[DFT (PBEsol)] rock-salt MgO:(Sc,N) with 2 Sc_Mg and 2 N_O in 16 formula units, lowest arrangement found, stress-free, space group Fmmm, pseudocubic axes a ≤ b ≤ c (remark: the same calculation in r2SCAN+rVV10 missed its lab check): soft TO mode frequency for E ∥ a = 371 cm^-1, soft TO mode frequency for E ∥ b = 332 cm^-1, soft-mode frequency along the c axis = 332 cm^-1, fraction of the a-axis ionic permittivity due to the soft mode = 0.74, soft-mode fraction of the ionic dielectric constant along b = 0.12, soft-mode fraction of the ionic dielectric constant along c = 0.12
[DFT (PBEsol)] C-substituted perovskite CaTiO3 (1 C on Ti sites per 8 formula units), σ = 0, P1, pseudocubic axes sorted a ≤ b ≤ c (remark: the same calculation in r2SCAN+rVV10 missed its lab check; the cell is polar, so this may be a frozen ferroelectric's response): soft TO mode frequency for E ∥ a = 94 cm^-1, soft TO mode frequency for E ∥ b = 110 cm^-1, soft-mode frequency along the c axis = 83 cm^-1, fraction of the a-axis ionic permittivity due to the soft mode = 0.17, soft-mode fraction of the ionic dielectric constant along b = 0.24, soft-mode fraction of the ionic dielectric constant along c = 0.27
[DFT (PBEsol)] Ba-substituted rocksalt SrO (4 Ba_Sr per 16-f.u. cell), single quasirandom supercell with P1 symmetry at zero stress, pseudocubic axes a, b, c from shortest to longest (remark: the same calculation in r2SCAN+rVV10 missed its lab check): soft TO mode frequency for E ∥ a = 75 cm^-1, soft TO mode frequency for E ∥ b = 143 cm^-1, soft-mode frequency along the c axis = 143 cm^-1, fraction of the a-axis ionic permittivity due to the soft mode = 0.10, soft-mode fraction of the ionic dielectric constant along b = 0.18, soft-mode fraction of the ionic dielectric constant along c = 0.46